DFT results

Crystal & System & Functional & Remark & Peak absorption cross section at the oxygen K edge (1st peak out of 4) [Mb] & σ_abs at O K-edge peak 2 of 4 [Mb] & Peak absorption cross section σ_peak at the oxygen K edge (3rd peak out of 4) [Mb] & O K-edge absorption cross section at the 4th of 4 peaks [Mb] \\
\hline
amorphous oxide with a metal composition of In:Ga:Zn = 4:1:1 & O atom (neighbours In at 2.00 Å (which has 5 O), In at 2.12 Å (5 O), In at 2.15 Å (6 O)), melt-quench model no. 6, without defects, 1 eV smearing, energy calibration from the experimental ZnO peak position & r²SCAN with half a core hole & not checked against measurements; a learned potential made the glass & 0.91 & 0.68 & 1.03 & 0.59 \\